Simulation summary

When Li4Al3Ti3Nb5O25 in Cm (no spin) is calculated with r2SCAN, the mass per unit volume is 3.99 g/cm³ and the cohesion energy is 6.28 eV atom⁻¹.
We ran r2SCAN on the (110) surface of Cs5KTi2O7 in P21 and found that its specific surface energy is 0.3 J/m².